At the r²SCAN+D3(BJ) level, a freestanding sheet of TaFeTe₂ in P3m1 (1L) shows a D(E) averaged from about 0.2 eV below to about 0.2 eV above E_F of 0.204 states/eV per atom, a spin polarization near E_F of -99.35 % and a maximum site-projected spin moment of 1.491 μB.
According to GGA-PBEsol, LaCuRhGe₂ in I-4m2 has a D(E) averaged from about 0.2 eV below to about 0.2 eV above E_F of 0.705 states/eV per atom, a Voigt–Reuss–Hill shear modulus of 40.39 GPa, a Young's modulus (Voigt–Reuss–Hill average) of 108.7 GPa, a C11 of 175.6 GPa, a C12 of 72.21 GPa and a C13 of 101.2 GPa.
At the r²SCAN+SOC level, a Cd_La center in La₂CuO₄ (lanthanum cuprate) in Cmce (1/8 substitution) (remark: doubtful: the average over energy may be far from the value at the Fermi level itself, and can even change the other way) shows a D(E) averaged from about 0.4 eV below to about 0.4 eV above E_F of 0.153 states/eV per atom.
According to r²SCAN+D3(BJ), MoAl₂ in Cmcm has a formation energy per atom of -0.3 eV per atom.